rVV10 run on Ti2NbN3 (001) [I4/mmm, No. 139], 19.2 Å film (remark: doubtful: it includes the strain energy of another functional's geometry) finished: surface energy = 1.6 J/m2
PW91 run on B33 ZrNi (001), 6.1 Å film finished: surface energy = 2.1 J/m2